Simulation summary

GaTe3 (P-3m1, trigonal) | r²SCAN+D4 | shear elastic modulus: 17 GPa | Young's modulus of elasticity: 42 GPa
Ni3RhPt2 (P4/mmm, tetragonal) | r2SCAN | shear elastic modulus: 103 GPa | Young's modulus of elasticity: 269 GPa
LaBi2O4I (P4/mmm, tetragonal) | HSE06 | calculated band gap E_g: 1.99 eV
In2(CN2)3 (P321), interstitial Ag | r2SCAN (remark: may include the filling of a band) | single-atom silver binding energy in the host: -1.09 eV
Pt2Zn (Pnma, orthorhombic) | r2SCAN | volume per atom: 14.6 Å³/atom
TlZr4Te5 (P63/mmc, hexagonal) | r²SCAN+rVV10 | equilibrium crystal shape (ECS) elongation: 1 | flatness of the crystal's equilibrium form: 2.62 | surface area fraction of the dominant form on the equilibrium crystal shape: 59 % | Wulff-averaged surface energy: 0.65 J/m^2 | energy of formation of a 5 nm nanocrystal: -0.791 eV atom⁻¹
TiNb2S9 (P21/m, monoclinic) | r²SCAN+rVV10 | E_form: -1.03 eV atom⁻¹
ZrAsP (C2/m, monoclinic) | r2SCAN | volumetric mass density: 5.70 g/cc | energy relative to competing phases: 172 meV/atom | energy of cohesion: 4.85 eV atom⁻¹ | DOS at the Fermi level: 0.21 per eV per atom
BaCuH (P63/mmc), (10-12) surface | r2SCAN | work function φ: 2.15 eV
W2Se3S4 (P1, triclinic), spin-paired calculation | r²SCAN+rVV10 | E_form: -0.58 eV atom⁻¹
ScNb3O6 (P6322, hexagonal) | HSEsol | calculated band gap E_g: 1.93 eV
Y3BiO6 (Ia-3, cubic) | DD-RSH-CAM with spin-orbit coupling | calculated smallest vertical gap relative to the band gap E_g, both from DD-RSH-CAM: 0.00 eV